reaction Zr(Cp)* → Zr* + (Cp)* on Si-terminated ZrSi2(021) (axes c < a < b) by rev-vdW-DF2 (remark: the saddle has no imaginary mode on a rigid slab; the surface itself rearranges; DFT didn't follow the whole path) → Zr-C distance in the transition state (breaking bond) 2.36 Å, net Bader charge on the adsorbate in the transition state 0.22 e, zero-point correction to the forward barrier -0.09 eV